| Formula | Symmetry | System | Functional | Result |
|---|---|---|---|---|
| La2Zn6Ga3 | P-62m | - | DFT (r2SCAN) | interband contribution to ε2 at 0.5 eV 79; interband contribution to ε2 at 0.75 eV 42; interband contribution to ε2 at 1 eV 30; interband contribution to ε2 at 1.25 eV 21; interband contribution to ε2 at 1.5 eV 27; interband contribution to ε2 at 2 eV 25 |
| ScHCl2 | P63/mmc | - | r²SCAN+rVV10 shifted to the HSE06 gap | E_onset (direct absorption, α = 1/μm) 4.19 eV; calculated absorption onset relative to the band gap 0.03 eV; E_onset (direct absorption, α = 10/μm) 4.30 eV; absorption coefficient at 589 nm from direct transitions 0.00 per μm; maximum theoretical PV efficiency for a 0.5-micrometer-thick absorber (direct absorption only) 0.0 % |
| Zr6CoSi2 | P-62m | - | DFT (r2SCAN) | dNN(Zr–Co) 2.57 Å; dNN(Zr–Si) 2.87 Å |
| K2TcBr2Cl4 | C2/m | - | r²SCAN+rVV10 | average Bader charge of K 0.88 e; average Bader charge of Tc 1.62 e; average Bader charge of Br -0.51 e; average Bader charge of Cl -0.59 e |
| manganese thorium iodide MnThI6 | P-31m, #162 | - | r²SCAN+U+rVV10 | heat of formation -1.2 eV per atom |
| Ti3Pt4Al intermetallic | Pmma, #51 | - | DFT (r2SCAN) | dNN(Ti–Pt) 2.72 Å; dNN(Pt–Al) 2.73 Å |
| FeO24P6Sn3 | R3, #146 | Mössbauer hyperfine parameters of 119Sn | DFT (r2SCAN) | ⟨δ⟩ relative to CaSnO3 or SnO2 -0.36 mm/s |
| Ca2Ni4Sb3As | P-4m2 | - | DFT (r2SCAN) | position of the reflectivity dip 420 nm; reflectivity at the dip wavelength 33 % |